r²SCAN+D3(BJ) run on Ag2BiSbSe4 (space group P2/m) (remark: doubtful: it includes the strain energy of another functional's geometry) finished: formation enthalpy = -0.26 eV atom⁻¹
r²SCAN+rVV10 run on Sc2ZrZn (space group P4/mmm) (remark: doubtful: it includes the strain energy of another functional's geometry) finished: formation enthalpy = -0.21 eV atom⁻¹